Computed values

Calculations on PdNi6 [Immm] (+0.8% biaxial strain in the (010) plane) with MEAM (force field) yield a strain energy of 0.937 meV/atom and a half-trace of the in-plane stress tensor (compression negative) of 1.601 GPa.
Calculations on HfSi5N8 [I-4] (+1.6% uniaxial strain along [001], other dimensions held) with GFN1-xTB (tight binding) yield a strain energy of 2.166 meV/atom and a stress along the uniaxial loading direction (positive for tension) of 3.897 GPa.